DFT results

formula	symmetry	case	method	remark	result	experiment
TaCl3Br	Immm	Se_{Br} center, 1 in 8	r2SCAN+D3(BJ)-ATM	-	calculated widest DOS gap near the Fermi level EF 0.866 eV; calculated energy of the lowest unoccupied state relative to the highest occupied state 0.866 eV	-
Ga5Al2P7	R3m	neutral P-on-Ga antisite (site 4 of 5), 42-atom cell	r²SCAN	-	average outward movement of the atoms coordinating the defect site 0.014 Å; displacement d_max of the most displaced host atom 0.364 Å	-
Sb6S2Se2Te5	C2/m	nanosheet, 1 layer	r2SCAN+D3(BJ)	-	enthalpy of formation -0.1 eV per atom	-
HfZrTiS6	P3m1	Sb substituting for S (site 6 of 6), 1 in 24	rVV10	doubtful: the moment doesn't fit the electron count, so bands are partly filled on this k-mesh	total spin magnetic moment of the cell 0.515 μ_B; largest local spin magnetic moment μ_spin 0.133 μ_B	-
Al4CdSb4S(11-20)	R3m	6.5 Å film	mBEEF	-	IP 5.5 eV	-
ordered Ta0.5Nb0.5C(11-20)	R3m	7.7 Å film	PBEsol	-	E_vac − EF 4.0 eV	-
Au2RhY(100)	I-4m2	12.5 Å film	LDA	-	calculated bandgap 0.0 eV	-
h-boron nitride	P63/mmc	zinc atom occupying a boron lattice site, 1-in-24 replacement	r²SCAN	-	total spin magnetic moment of the cell 1 μ_B; largest local spin magnetic moment μ_spin 0.158 μ_B	-
4H-silicon carbide	-	-	RS-DDH	-	calculated widest DOS gap near the Fermi level EF 3.256 eV; calculated energy of the lowest unoccupied state relative to the highest occupied state 3.256 eV	band gap = 3.26 eV (4H, 300 K)
hcp ruthenium metal	-	-	r²SCAN	-	average DOS within approximately ±0.4 eV of the Fermi level 0.781 states/eV per atom	-
Al2InScN4(010)	C2/m	4.6 Å film	r²SCAN	-	E_vac − EF 4.3 eV	-
V2Ti3C5	C2/m	Va_{C}^{0} center (site 2 of 3), 30-atom cell, from the pure elements	PBEsol	-	defect formation energy 0.1 eV	-